Simulation summary

Compound & Symmetry & System & Method & Remark & Result \\
\hline
ZnPd2MgLa & I-4m2 & lattice parameters set to SrMgPd2Zn values & DFT (LDA) & - & average DOS within approximately ±0.2 eV of the Fermi level 0.526 states/eV per atom \\
LiO2Cl & Cmcm & - & r2SCANh & - & calculated band gap 4.1 eV \\
SrAgIrGe2 & I-4m2 & - & DFT-PBEsol & - & (ρλ)_ab 13.33 10⁻¹⁶ Ω m²; c-axis resistivity–mean free path product 14.79 10⁻¹⁶ Ω m²; Poisson's ratio ν_H in the Hill approximation 0.331; longitudinal sound velocity v_l (polycrystalline) 3.885 km/s; aggregate shear-wave velocity V_S 1.952 km/s; Debye temperature from elastic wave velocities 241.5 K \\
Cu2Ni3Ba & P6/mmm & - & DFT-PBEsol & - & single-crystal elastic constant C33 214.4 GPa; single-crystal elastic constant C44 56.62 GPa; intraband plasma frequency ω_p (isotropic average) 2.715 eV; intraband plasma energy for polarisation parallel to the basal plane 2.612 eV; ω_p ∥ c 2.911 eV; ρ_0λ averaged over transport directions 19.13 10⁻¹⁶ Ω m² \\
ordered Ta0.5Nb0.5C & P-6 & - & DFT-PBEsol & - & bulk modulus B_0 262 GPa \\
ZnB2O4 & Cccm & - & B3LYP & without LO-TO splitting & highest Γ-point phonon frequency 1245 cm-1 \\
In2CaS3O & Cm & - & WC & doubtful: it includes the strain energy of another functional's geometry & enthalpy of formation -1.2 eV atom⁻¹ \\
Al2GaP3 & Immm & - & SCAN & - & average DOS within approximately ±0.2 eV of the Fermi level 0.397 states/eV per atom \\
AuPd2Sn2Sb & R-3m & - & PET-OMAD-S (machine-learned potential) & - & frequency of the lowest Γ-point optical mode (negative values denote imaginary frequencies) -43.21 cm-1 \\
CaRuIrSi2 & I-4m2 & - & DFT-HSE06 & - & enthalpy of formation -1.0 eV atom⁻¹ \\
Al5NAs4 & R3m & - & DFT-PBEsol & - & enthalpy of formation -0.4 eV atom⁻¹ \\
PbCs2I2At2 & I4/mmm & under an applied pressure of 1.5 GPa & DFT-PBEsol & - & atomic volume 49 Å3/atom \\
RhSrO6I & P312 & - & DFT-HSE06 & without LO-TO splitting & highest Γ-point phonon frequency 702 cm-1 \\
L12 Rh3Ta & Pm-3m & uniaxial strain ∥ [001]: -1.2% & DFT-HSE06 & without LO-TO splitting & highest Γ-point phonon frequency 249 cm-1 \\
Ag2FePd3 & P4/mmm & - & DFT (LDA) & - & average DOS within approximately ±0.4 eV of the Fermi level 0.664 states/eV per atom; spin polarization near E_F -48.87 %; largest local magnetic moment (spin contribution) 3.079 μB \\
NiCdC2O6 & R-3 & under biaxial strain of +2% in the (0001) plane & SevenNet-0 (machine-learned potential) & - & E_strain 5.102 meV atom⁻¹; average of the two in-plane principal stresses (tension taken as positive) 3.898 GPa \\